DFT results

At the B3LYP-D4/C-PCM with no outer waters level, the monocation [Ce(HO$_{2}$)(OH)(H$_{2}$O)$_{5}$]⁺ in water solution (distorted dodecahedral, doublet, ligand bound by 1 O and 1 OH, protonated at coordinated O; ligand, in any protonation state: peroxide) shows a bond length from Ce to the ligand's O of 2.371 Å, a bond length from Ce to the ligand's OH of 2.625 Å, a bond length from Ce to hydroxide of 2.241 Å, a shortest bond length from Ce to water of 2.619 Å and a longest bond length from Ce to water of 2.638 Å.